First-principles data

With r²SCAN, we obtain for NiPu2S5Zr (space group Cmc21) a mean Bader charge (Ni) of 0.24 e, a mean Bader charge (Pu) of 1.75 e, a mean Bader charge (Zr) of 2.02 e and a mean Bader charge (S) of -1.15 e.

With r²SCAN, we obtain for C15Ce12Re5 (space group P-62m) a mean Bader charge (Ce) of 1.62 e, a mean Bader charge (Re) of 0.27 e and a mean Bader charge (C) of -1.39 e.